DFT results

Compound, Space group, experiment, Theory, Formation energy [eV per atom]
Ge1 Lu1 O6 Sb1, "P312, trigonal", -, HSE06, -2.20
F3 Mn2 O1, "P-1, triclinic", -, r2SCAN+U, -2.59
karrooite (MgTi2O5), Cmcm, formation enthalpy -2508.1 kJ/mol (298 K), r2SCAN, -3.27
Co1 F4 Fe2 O2, "P2₁, monoclinic", -, r2SCAN+U, -2.18